Nb2GaC (R-3m) was studied in r2SCAN+rVV10, where its density of states within about 0.4 eV of the Fermi level equals 0.452 states/eV per atom.

Within DFT-PBEsol, the neutral Eu_Bi defect in EuBi2O4Br (P4/mmm, No. 123) (32-atom supercell) is found to have a mean outward shift of the defect site's first shell of neighbours of 0.047 Å and a largest shift of a host atom of 0.099 Å.

Within GAM, Li2TiN2 (11-20) (P-3m1, No. 164) (thickness t = 9.1 Å) is found to have an electron affinity of 2.12 eV.

Ti3Mn5 (Im-3m, No. 229) was studied in mTASK, where its density of states within about 0.4 eV of the Fermi level equals 0.674 states/eV per atom.

MoRh2Al (110) (P4/mmm, No. 123) (thickness t = 4.0 Å) was studied in MACE-MPA-0 (machine-learned potential), where its surface energy equals 2.24 J/m2.

Within DFT-PBEsol, RbNaCuAs (P21/m, No. 11) is found to have a mean electron effective mass of 0.24 m_e.

Within DFT (r2SCAN), Sr3ZnIn (001) (Cmcm, No. 63) (thickness t = 5.6 Å) is found to have a work function of 2.75 eV.

Within HISS, a freestanding sheet of CrGaSe3 (P21/m, No. 11) (N = 2 layers) is found to have a largest spin moment on one atom of 3.183 μB.